DFT-PBE predicts that ordered Hf$_{0.5}$Zr$_{0.5}$Si$_{0.5}$Ge$_{0.5}$O$_{4}$ in I$\bar{4}$, No. 82 (remark: doubtful: it includes the strain energy of another functional's geometry) has an energy of mixing ΔE$_{mix}$ (reference states: HfZrGe$_{2}$O$_{8}$ and HfZrSi$_{2}$O$_{8}$, both in space group I$\bar{4}$) of 6.516 meV per atom.